Simulation summary

Formula; Symmetry; Theory; Cs-site Vzz [×10²¹ V/m²]; Quadrupole asymmetry parameter for cesium; Magnitude of the Cs quadrupole coupling constant [MHz]; Highest Cs NQR frequency [MHz]; Na-site Vzz [×10²¹ V/m²]; Quadrupole asymmetry parameter for sodium
trigonal Cs2NaNiBr6; No. 164; r2SCAN+U+rVV10; 4.84; 0.00; 0.401; 0.086; -0.31; 0.00